Compound	Space group	Case	Method	Remark	Surface energy [J/m²]
BiGaO$_{3}$(11$\bar{2}$0) surface	#148	d$_{slab}$ = 7.8 Å	r2SCAN+D3(BJ)-ATM	-	0.81
Ti$_{4}$TaRu$_{5}$(110) surface	#123	d$_{slab}$ = 4.3 Å	AM05	doubtful: it includes the strain energy of another functional's geometry	2.69
Zr$_{4}$NiS$_{8}$(100) surface	#12	d$_{slab}$ = 12.5 Å	GGA-PBEsol	-	1.48
TiAs(001) surface	#198	d$_{slab}$ = 5.0 Å	GGA-PBEsol	-	0.62